1. 24R-SiC in R3m, +3% biaxial strain in the (0001) plane, other dimensions held: mBJ electron effective mass 0.46 m₀ [measured: unstrained SiC (α, P63mc): electron mass 0.6 m_e (averaged effective mass)]
2. Cu4ICl3 in P-43m: optB88-vdW electron effective mass 0.20 m₀
3. In$_{4}$SSe$_{3}$, ultrathin sheet, isotropic in-plane strain of +1.6%: SCAN electron effective mass 0.20 m₀
4. Cd$_{2}$HgS$_{3}$ (cadmium mercury sulfide) in P3m1, +2% biaxial strain parallel to (0001), zero out-of-plane strain: DFT-r2SCAN electron effective mass 0.06 m₀
5. HfZrSn$_{2}$O$_{8}$ (hafnium zirconium tin oxide) in P2: DFT-PBEsol electron effective mass 0.40 m₀
6. LaBiAl$_{2}$O$_{6}$ (lanthanum bismuth aluminum oxide) in P$\bar{3}$m1: DFT-PBE electron effective mass 0.47 m₀
7. MgZnO$_{2}$ (magnesium zinc oxide) in R$\bar{3}$m, (0001) biaxial strain, ε = +2%: DFT-PBE electron effective mass 0.25 m₀
8. AgAl$_{5}$Se$_{8}$ (silver aluminum selenide) in F$\bar{4}$3m: DFT-PBE electron effective mass 0.09 m₀
9. Ge$_{5}$N$_{8}$Si in R$\bar{3}$m, uniaxially strained by -3.6% along [1$\bar{1}$00], zero transverse strain: DFT-r2SCAN electron effective mass 0.35 m₀
10. S$_{4}$SeZn$_{5}$ in I$\bar{4}$m2, (001) biaxial strain, ε = -2.4%: optB88-vdW electron effective mass 0.15 m₀
11. ILiO$_{6}$Pb$_{2}$ in Fm$\bar{3}$m, (111) biaxial strain, ε = +3%: AM05 electron effective mass 0.88 m₀
12. MoW3Te8 in Imm2, -0.75% uniaxial strain along [001]: rev-vdW-DF2 (remark: doubtful: the k-points may have missed a band edge, or a crossing of bands) electron effective mass 0.44 m₀
13. Ba$_{2}$ZrTiO$_{6}$ (barium zirconium titanium oxide) in I4/mmm, cell parameters taken from Ba$_{2}$ZrPbO$_{6}$: DFT-r2SCAN (remark: doubtful) electron effective mass 0.76 m₀
14. Y$_{6}$ScInN$_{8}$ (yttrium scandium indium nitride) in C2/m, (001) biaxial strain, ε = +2%: DFT-PBEsol electron effective mass 0.31 m₀
15. MgZn$_{7}$S$_{8}$ (magnesium zinc sulfide) in P3m1: DFT-PBE electron effective mass 0.18 m₀
16. Ti2SiO6 in C2: DFT-PBE (remark: doubtful) electron effective mass 1.74 m₀
17. GaAl$_{3}$O$_{6}$ (gallium aluminum oxide) in Cm, +0.8% [001] uniaxial strain: DFT-PBEsol electron effective mass 0.35 m₀
18. GeN$_{8}$Si$_{4}$Sn in Pm, (001) biaxial strain, ε = +0.8%: GFN1-xTB (tight binding) electron effective mass 1.45 m₀
19. GeO$_{6}$SiTi in P2, -2% [010] uniaxial strain: DFT-r2SCAN electron effective mass 3.17 m₀
20. MgZn$_{3}$O$_{4}$ (magnesium zinc oxide) in P3m1: DFT-PBEsol electron effective mass 0.20 m₀
21. Li$_{2}$PdH$_{4}$ (lithium palladium hydride) in I4/mmm: DFT-PBE electron effective mass 0.35 m₀
22. bütschliite C$_{2}$CaK$_{2}$O$_{6}$, +4.5% [1$\bar{1}$00] uniaxial strain: vdW-DF-cx electron effective mass 1.11 m₀
23. Al$_{3}$As$_{5}$Ga$_{3}$Sb in Cm: PBE+D3(BJ) electron effective mass 0.07 m₀
24. AgAlO2 in P63/mmc, +1% biaxial strain in the (0001) plane: DFT-r2SCAN electron effective mass 0.53 m₀